{"compound": "clean (001) face of HfO2 in the monoclinic phase", "system": "surface Hf atom (bonded to 6 O, and to C of the adsorbate; 0.8 Å below the adsorbate-free surface's top heavy atom) beside reacted AlEt3 (split into C4H10Al (on Hf and O) and C2H5 (on Hf)), coverage 0.95 per nm²", "method": "HSE06 ΔSCF on r²SCAN+rVV10 geometries", "remark": "its lab check passed, but had no case like this; the surface is metastable, as it has a lower form; other products may be lower; less sure for a transition metal in a compound", "ΔE_B(Hf 4f7/2) relative to the substrate line [eV]": 0.04}